Simulation summary

Crystal  Space group  Case  Method  Remark  Result
ZrTa2WC4  R3m  (11-20) surface, 6.3 Å film  HSE  -  density of states within about 0.2 eV of the Fermi energy 0.308 states/eV per atom
Ca2O2Cl3  C2/m  (010) slab, 4.0 Å thick layer  r²SCAN  -  density of states within about 0.2 eV of the Fermi energy 0.780 states/eV per atom
NbCoGe  Pnma  (001) surface, 10.6 Å film  HSE03  -  density of states within about 0.2 eV of the Fermi energy 0.489 states/eV per atom
Ti3MoCo2 intermetallic  -  (101)-oriented slab, approx. thickness: 9 Å, orientation: {310} (parent cubic basis), substitution: Rh for outermost Co  GGA-PBEsol  -  density of states within about 0.2 eV of the Fermi energy 1.061 states/eV per atom; spin polarisation in the vicinity of the Fermi level 6.25 %; maximum atom-resolved spin moment 0.650 μ_B
HfTi3Pd2  P4mm  (110) surface, 8.8 Å film  r²SCAN  -  density of states within about 0.2 eV of the Fermi energy 1.087 states/eV per atom
tin germanide SnGe  Pmma  -  rSCAN  -  density of states within about 0.2 eV of the Fermi energy 0.062 states/eV per atom
NiAuSn6  R-3  (10-10) surface, 3.7 Å film  GGA-PBEsol  doubtful  density of states within about 0.2 eV of the Fermi energy 0.409 states/eV per atom
SrCa2Au3  P4/mmm  (110) surface, 5.1 Å film  r²SCAN  doubtful  density of states within about 0.2 eV of the Fermi energy 0.754 states/eV per atom
IrRh2Zn  I-4m2  -  HSE  -  density of states within about 0.2 eV of the Fermi energy 0.503 states/eV per atom; ⟨v_F⟩ 4.624 10⁵ m/s
FeCN2 (iron cyanamide)  P6_3/mmc  (11-20) slab, 7.6 Å thick layer  r²SCAN  not the ground state; doubtful: the run may have ended in a false, metastable or unconverged electronic or spin state  density of states within about 0.2 eV of the Fermi energy 0.197 states/eV per atom; spin polarisation in the vicinity of the Fermi level -100 %
hafnium silicide Hf3Si2  P4/mbm  -  BEEF-vdW  -  density of states within about 0.2 eV of the Fermi energy 0.701 states/eV per atom
La2RhSn4 intermetallic  Amm2  (010) slab, 9.2 Å thick layer  r²SCAN  -  density of states within about 0.2 eV of the Fermi energy 0.552 states/eV per atom
MgZrPtAg intermetallic  F-43m  (110) slab, 9.3 Å thick layer  HSE  -  density of states within about 0.2 eV of the Fermi energy 0.489 states/eV per atom
NbCoSi  P4/nmm  -  r²SCAN  -  density of states within about 0.2 eV of the Fermi energy 0.453 states/eV per atom
calcium palladium arsenide CaPdAs2  Cmcm  -  optB88-vdW  -  density of states within about 0.2 eV of the Fermi energy 0.351 states/eV per atom
ScNi2B2C (scandium nickel borocarbide)  I4/mmm  (100) slab, 10.0 Å thick layer  DFT-LDA  -  density of states within about 0.2 eV of the Fermi energy 0.530 states/eV per atom